Simulation summary

With DFT (r2SCAN), we obtain for MgSiAsP in I2<sub>1</sub>2<sub>1</sub>2<sub>1</sub>, no. 24 (remark: signs depend on the cell's orientation) an electro-optic coefficient r<sub>63</sub> of 2.57 pm/V, an electro-optic coefficient r<sub>41</sub> of 2.52 pm/V and an electro-optic coefficient r<sub>52</sub> of 2.46 pm/V.
With hybrid DFT (HSE06), we obtain for CoKO<sub>2</sub> in P4/nmm, no. 129 an electronic part of the relative permittivity (ε<sub>el</sub>) of 3.62, an optical index n of 1.90, a birefringence of 0.039, a normal-incidence reflectance below the band gap of 0.097 and an electronic polarisability of 6.36 Å³ per formula unit.
With r2SCAN+rVV10, we obtain for ZrGeTe<sub>4</sub> in Cmc2<sub>1</sub>, no. 36 (calculated at 300 K) a κ<sub>L</sub>,a of 7.4 W/mK, a κ<sub>L</sub>,b of 1.0 W/mK and a LTC along the c-axis of 2.7 W/mK.
Calculations on Mn<sub>5</sub>SiB<sub>2</sub> in I4/mcm, no. 140 with DFT (r2SCAN) (remark: without LO-TO splitting) yield a highest-frequency Γ mode without LO–TO splitting of 632 1/cm.